Simulation summary

We ran PBE+D3(BJ) on a neutral gallium vacancy defect (Vac_Ga) in InGaSSe in #187 (calculated in a cell of 32 atoms) and found that its average outward movement of the atoms coordinating the defect site is 0.038 Å and its largest displacement of a host atom is 0.586 Å.
When Fe2PtPdB2 in #42 is calculated with PBE, the net magnetic moment μ is 0.80 μ_B/atom.
When Hf4ZrC5 in #12 is calculated with PBE, the average DOS within approximately ±0.2 eV of the Fermi level is 0.137 states/eV per atom.
We ran PBEsol on a neutral tungsten vacancy defect (Vac_W) in WTiN2 in #164 (calculated in a cell of 36 atoms) and found that its average DOS within approximately ±0.4 eV of the Fermi level is 0.365 states/eV per atom.
We ran r2SCAN on a Pb3SSeTe(11-20) slab in #156 (t_film = 4.3 Å) and found that its calculated electronic band gap is 1.82 eV.
When a 2D sheet of CdI2-type HfSe2 (layer count 2) is calculated with optB88-vdW, the conduction band minimum below the vacuum level is 5.18 eV.
We ran PBE on YInGa4Al2N8 in #6 and found that its direction-averaged hole mass mh (harmonic mean) is 0.866 mₑ.
We ran PBE on LiTaO3 in #63 and found that its cell length a is 6.671 Å, its cell length b is 7.613 Å and its lattice parameter c is 5.680 Å.
When InAu2Bi in #187 is calculated with PET-OMAD-S (machine-learned potential), the bulk modulus B0 is 83 GPa.
We ran SevenNet-0 (machine-learned potential) on TiAl3O6 in #146 and found that its V/N is 9.3 Å³ per atom.
We ran PBEsol on Zn6Te5Se in #115 and found that its direction-averaged hole mass mh (harmonic mean) is 0.186 mₑ.
When Tl2Ga2SSe3 in #156 is calculated with r2SCAN+D3(BJ), the V/N is 27.0 Å³ per atom.